DFT results

## Ca₅CuAg₄ (P4/mmm)
r2SCAN results
shear modulus μ: 16.3 GPa
Young's modulus: 43.1 GPa
Poisson's ratio σ: 0.32
theoretical density: 4.73 g/cm³
bulk modulus −V(∂P/∂V): 40.8 GPa
universal anisotropic index: 0.14